First-principles data

Q: What does LDA (VWN) give for MnCo [#221]?
A: The net magnetization is 2.0 μB/atom.